MACE-MPA-0 (machine-learned potential) gives CuAl<sub>3</sub>Ga<sub>2</sub>O<sub>8</sub> [Imm2] a formation energy from the elements of -2.36 eV per atom.
PBEsol+D3(BJ) predicts that ordered Cd<sub>0.5</sub>Hg<sub>0.25</sub>Zn<sub>0.25</sub>Se [Pmm2] has a formation energy from the elements of -0.39 eV per atom.